Computed values

We ran B2GP-PLYP-D3(BJ)//ωB97X-D3(BJ) on the gas-phase dissociation GaCl2(iPr-amd) → GaCl2 + iPr-amd (iPr-amd: N,N'-diisopropylacetamidinato) (remark: not checked against measurements) and found that its BDE(0 K) is 4.52 eV.
We ran transition-state theory on r2SCAN+rVV10 with PBEsol's prefactor on a lone Mn atom adsorbed on Rh(111) with both in-plane lattice constants expanded by 3% (remark: not checked against measurements; the slab's magnetism may be an artefact; only a scale, as the barrier is under 3 kT) and found that its hopping rate per path in the easiest direction at 250 °C is 1.4e+11 s⁻¹ and its hopping rate per path in the easiest direction at 400 °C is 2.7e+11 s⁻¹.
When an Al vacancy near the interface of Al2O3 on Al0.25Ga0.75N(0001) (3.4 Å into the Al0.25Ga0.75N from interface 1, the Ga face, (0001), of Al0.25Ga0.75N against Al2O3, at a site bonded to 4 N) is calculated with HISS (remark: one site in one model; a broken-symmetry spin state; the same calculation in HSE06 missed its lab check), the defect transition level (+1/0) above EV of Al0.25Ga0.75N is 1.42 eV.
We ran LAK on r2SCAN geometries on an In atom (bonded to 4 O; to 5 O without the defect; 2.42 Å from the defect) at an O vacancy with one H 2.3 Å away (charge -1; as H on metal; the missing O was bonded to 1 In and 4 Zn; the metals nearest to the vacant site are Zn at 1.5 Å, Zn at 1.7 Å, Zn at 2.0 Å, Zn at 2.4 Å and In at 2.4 Å) in indium zinc oxide (amorphous, 1 In per 5 Zn) (remark: such values missed their lab check, which had only other elements; a learned potential made the glass; it may ionize in a larger cell; metals trap two of the electrons, and in HSE06 such forms are almost never as stable as charge +1) and found that its ¹¹⁵In quadrupolar coupling constant C_Q is 147 MHz.
We ran rev-vdW-DF2 on the band of the O-H stretch of weakly hydrogen-bonded OH bonded to Si (the lower in wavenumber of 2 such; one mode per cell) at the reacting site before the step O-SiMe3* + ZrCl4 → O-ZrCl3* + SiMe3Cl (earlier: SiMe3(NMe2) binds at O-H and loses NMe2 as HNMe2) on α-cristobalite SiO2(101) surface with 4.9 single silanol groups per nm² (supercell cross-section 1.6 nm²) (remark: not checked against measurements) and found that its per-cell infrared absorption intensity for light polarized normal to the surface is 13 km/mol.
When the aqueous oxidation of the Si-Si bond of Si(NH2)3-SiH3 (a cluster model of silicon-rich nitride) by HO2⁻ (stepwise oxidation mechanism, 3 additional explicit waters, etchant concentration 1 mol/L) is calculated with LC-ωPBE-D3(BJ)/SMD//B3LYP-D4 (remark: this method missed its lab check; the change with temperature is unreliable), the log10 of the Eyring rate constant per bond (s⁻¹) at 80 °C and 1 M etchant is 3.7.
When a surface O atom (bonded to 3 Hf, and to Zr of the adsorbate; 0.4 Å below the adsorbate-free surface's top heavy atom) beside intact adsorbed Zr(NMe2)4 on HfO2(-111) (monoclinic, clean surface) (θ = 0.76 nm⁻²) is calculated with r2SCAN on r2SCAN+rVV10 geometries, the O Bader charge (ground state) is -1.38 e and the final-state partial charge on O from Bader analysis, including the charge of the core hole is -0.84 e.
We ran rev-vdW-DF2 on the reaction Ru(acac)3* → Ru(CH3C(O)CC(CH3)O)(acac)2* + H* on Al-terminated RuAl(100) precovered with 4.3 C2H5 per nm² (1.61 nm² cell, acac: acetylacetonate) (remark: this method missed its lab check on clean surfaces' barriers) and found that its forward barrier Ea,fwd, referenced to the adsorbed reactant is 2.29 eV, its apparent activation barrier, referenced to the gas-phase reactant is 1.50 eV and its transition-state energy relative to that on the clean surface, both referenced to the gas phase is 3.01 eV.